Computed values

Task: estimate the PBEsol result for CaMg3 (space group Pm-3m, No. 221) (at the lattice parameters of Mg3Y) (remark: doubtful).
Answer: average Fermi velocity 7.049 10⁵ m/s

Q: What does PBEsol give for AlIn2Lu (space group P4/mmm, No. 123) (remark: doubtful)?
A: The average Fermi velocity is 6.689 10⁵ m/s.

Q: What does HSE06 give for IrRuSc2 (space group P4/mmm, No. 123) (at the lattice parameters of Sc2RuNi)?
A: The average Fermi velocity is 8.769 10⁵ m/s.

Task: estimate the PBEsol result for CaZrCu2 (space group P4/mmm) (on the lattice of CaZrIr2) (remark: doubtful).
Answer: average Fermi velocity 3.360 10⁵ m/s, c-axis Drude plasma frequency 2.461 eV and ρλ along the c-axis 27.45 10⁻¹⁶ Ω m²

Q: What does PBEsol give for AlNiSc2 (space group P4/mmm, No. 123) (at the lattice parameters of Sc2NiIn) (remark: doubtful)?
A: The average Fermi velocity is 4.097 10⁵ m/s.

Task: estimate the r2SCAN+SOC result for AgPdY2 (space group P4/mmm, No. 123) (+1% equibiaxial strain in (110)) (remark: doubtful).
Answer: average Fermi velocity 5.157 10⁵ m/s

Q: What does PBEsol give for InSb (space group I41/amd, No. 141) (remark: doubtful)?
A: The average Fermi velocity is 11.07 10⁵ m/s.

Task: estimate the HSEsol result for AgSn2 (space group Fm-3m) (-1.6% biaxial strain in the (111) plane) (remark: doubtful).
Answer: average Fermi velocity 11.74 10⁵ m/s and strain energy per atom -1.907 meV/atom

Task: estimate the TPSS result for CsCl-type FeSi (under biaxial strain of +2% in the (110) plane, other dimensions fixed) (remark: doubtful).
Answer: average Fermi velocity 1.655 10⁵ m/s

Q: What does LDA give for Sn2SiC (space group P3m1, No. 156) ([0001] axis strained by +2%, remaining dimensions unchanged) (remark: doubtful)?
A: The average Fermi velocity is 3.802 10⁵ m/s.

Q: What does r²SCAN give for Pt2PdFe (space group P4/mmm, No. 123) (remark: doubtful)?
A: The average Fermi velocity is 3.940 10⁵ m/s and the spin polarization near the Fermi level is -44.53 %.

Task: estimate the r2SCAN+SOC result for Zr2NbAu (space group P4/mmm) (remark: doubtful).
Answer: average Fermi velocity 3.802 10⁵ m/s

Q: What does HSE06 give for ZnCuAgBa (space group R3m, No. 160) (remark: doubtful)?
A: The average Fermi velocity is 6.529 10⁵ m/s.

Q: What does TM give for AuPt3 (space group Cmmm, No. 65) (remark: doubtful)?
A: The average Fermi velocity is 3.764 10⁵ m/s.

Task: estimate the MS2 result for Sc2RuIn (space group P4/mmm) (remark: doubtful).
Answer: average Fermi velocity 5.698 10⁵ m/s

Task: estimate the LDA result for SnAs (space group P63/mmc, No. 194) (remark: doubtful).
Answer: average Fermi velocity 8.925 10⁵ m/s

Task: estimate the AM05 result for PdZr (space group P4/nmm, No. 129) (at the lattice parameters of TaPd) (remark: doubtful).
Answer: average Fermi velocity 3.551 10⁵ m/s

Q: What does HSE06 give for ZnIr2Ge (space group P4/mmm, No. 123) (remark: doubtful)?
A: The average Fermi velocity is 3.763 10⁵ m/s.

Q: What does PBEsol give for MoGe (space group Pm-3m, No. 221) (remark: doubtful)?
A: The average Fermi velocity is 4.034 10⁵ m/s.

Q: What does r2SCAN+SOC give for ZnPd3 (space group Pmmm, No. 47)?
A: The average Fermi velocity is 3.209 10⁵ m/s.

Q: What does PBEsol give for NbCu (space group Cmcm) (remark: doubtful)?
A: The average Fermi velocity is 4.146 10⁵ m/s.

Q: What does rSCAN give for α-Ta2C (space group P-3m1) (+1.2% shear strain between [11-20] and [1-100]) (remark: doubtful)?
A: The average Fermi velocity is 4.467 10⁵ m/s.

Task: estimate the HSE06 result for ZrS (space group P4/nmm, No. 129) (remark: doubtful).
Answer: average Fermi velocity 5.099 10⁵ m/s

Q: What does WC give for Zn2RhBa (space group R-3m, No. 166) (remark: doubtful)?
A: The average Fermi velocity is 3.820 10⁵ m/s.